Mn₁₁Pd₂₁ intermetallic (space group P4/mmm) by r2SCAN => bulk modulus 152 GPa
LiVO2(OH)2 (space group P1) by r²SCAN+rVV10 => ρ_calc 2.42 g/cm³, E_coh per atom 4.76 eV atom⁻¹
OsW7O24 (space group P1) by HSE06 => calculated energy gap 1.18 eV
LiCa₂CeSeS₃ (space group Amm2) by r2SCAN (remark: the magnetic order is undecided) => largest local moment 0.99 μB, energy by which FM order is favored over the best competing order 0.0 meV per magnetic atom
ScNi4Sb2 (space group P42/mnm) by PBEsol => ΔHf -0.41 eV atom⁻¹
GaAl₃N₄ (gallium aluminum nitride) (space group Cm), (010) facet by r2SCAN => γ_surf 2.37 J m⁻²
KV₂O₅ (potassium vanadium oxide) (space group C2/m) by r2SCAN => calculated lowest direct bandgap 0.91 eV
cubic Laves phase ZrFe₂ by PBEsol => magnetic moment 0.97 μ_B/atom; vs observed: saturation moment per atom 1.07 μB (C15, 4.2 K)
RaMo₆O₁₂ (radium molybdenum oxide) (space group C2/m) by HSE06 => cell volume per atom 14.5 Å^3/atom
NbO(PO₄) (space group P4/n) by rev-vdW-DF2 => magnetic moment 0.00 μ_B/atom
Cs2Ba4CuZn4Ge4Si25 (space group I-4) by r2SCAN => cell volume per atom 21.7 Å^3/atom
LaPd intermetallic (space group Cmcm) by r2SCAN => bulk modulus 70 GPa
NaSr₂Y(CN₂)₄ (space group P-1) by r2SCAN => ρ_calc 3.12 g/cm³, decomposition energy (negative if stable) 45 meV per atom, E_coh per atom 5.73 eV atom⁻¹
Li₃Ga₃N₄ (lithium gallium nitride) (space group R3m), (11-23) facet by r2SCAN => γ_surf 1.47 J m⁻²
Nb₅Ge₃ (niobium germanide) (space group I4/mcm) by PBEsol => ΔHf -0.55 eV atom⁻¹
NaPd₂PtSi₂ (sodium palladium platinum silicide) (space group Imm2), interstitial He (Heᵢ) by r2SCAN => ΔM_tot of the cell on adding one He atom 0.00 μB
SrTh₃CN₃ (space group Pm-3m) by HSE06 => ΔHf -1.12 eV atom⁻¹
NiAs-type MgS (space group P63/mmc), (11-24) surface by r2SCAN => γ_surf 0.76 J m⁻²
Hf₆Sn₃C₄ (hafnium tin carbide) (space group P-6m2), (0001) facet by PBEsol => work function Φ 5.00 eV
CdSi12O24 (space group Cm) by HSE06 => calculated lowest direct bandgap 4.07 eV, calculated band gap in the presence of spin-orbit coupling 3.95 eV
MgZnO₂ (magnesium zinc oxide) (space group Pmmn) by r2SCAN => self-trapping energy EST of a hole 0.31 eV, self-trapped hole level depth 1.25 eV
BeTh4Zr2Cl12 (space group P-1) by HSE06 => calculated lowest direct bandgap 1.22 eV
Sr₃CdB₈S₁₆ (space group P2) by r2SCAN => cell volume per atom 19.2 Å^3/atom
Sc₃Sn₄N₂ (scandium tin nitride) (space group P-3m1), non-spin-polarized by r²SCAN+rVV10 => cell volume per atom 19.1 Å^3/atom
Sn₃SiO₅ (space group Cc) by r2SCAN => ΔHf -1.83 eV atom⁻¹
Ga4Al2O7 (space group Cmc21) by HSE06 => cell volume per atom 14.0 Å^3/atom
Ti₂WOs₃ intermetallic (space group P-3m1), interstitial H (Hᵢ) by r2SCAN => interstitial hydrogen binding energy 0.01 eV, lattice volume expansion due to a single hydrogen interstitial 5.1 Å³, ΔM_tot of the cell on adding one H atom 0.00 μB
RbCuThSeS₂ (space group Cmcm) by HSE06 => ΔHf -1.61 eV atom⁻¹
CaCoSi₂ (calcium cobalt silicide) (space group R-3m), (0001) facet by r2SCAN (remark: on the Si side of (0001), N next to Si, H to Co) => NH₃ dissociation barrier relative to the adsorbed molecule at the r2SCAN level 0.79 eV, Ea(NH₃(g) dissociative adsorption, r2SCAN) 0.01 eV, r2SCAN dissociative adsorption energy of NH₃ (adjacent fragments) -0.84 eV, TS energy for NH₃ bond scission calculated with the r2SCAN meta-GGA 0.01 eV
Sc₅Ir₄Ga intermetallic (space group Pmma) by r2SCAN => shear modulus of elasticity 61 GPa, Young's modulus 161 GPa
VO₂ (vanadium oxide) (space group P4₂nm) by r2SCAN => calculated energy gap 0.00 eV; vs observed: VO2 (phase not stated): optical gap 0.6 eV (semiconducting low-temperature phase, approximate, gradual absorption edge, optical absorption)
PdHfTi₂S₆ (palladium hafnium titanium sulfide) (space group R-3) by r2SCAN => cell volume per atom 19.0 Å^3/atom